Simulation summary

When one H2 molecule in glassy SnO₂ (at one cell's bottleneck, in a ring of 5 Sn and 5 O atoms, centred 1.66 Å from the nearest atom of the undisturbed glass, closest contact H to O 1.70 Å) is calculated with r2SCAN on r2SCAN+rVV10 geometries (remark: not checked against measurements; a learned potential made the glass; for the intact gas, which may also react with the glass), the permeation activation energy EP (maximum along the most favorable pathway through the glass, measured from the free gas) is 1.51 eV and the diffusion barrier (highest point on the lowest-barrier path through the glass, relative to the lowest-energy site) is 1.29 eV.